formula	case	method	remark	pre-modification mean ICOHP of the Pt-Pt back bonds that survive, at surface Pt that becomes bonded to 1 added H [eV]	back-bond strength as mean ICOHP after modification, intact Pt–Pt bonds of surface Pt bonded to 1 added H [eV]
platinum (111) surface, bare before adsorption, with 5.0 × 10¹⁴ H atoms/cm² adsorbed	surface unit cell of 0.80 nm²	r2SCAN+rVV10	from a provisional projection; r2SCAN+rVV10's magnetism here may be an artefact	-1.08	-0.99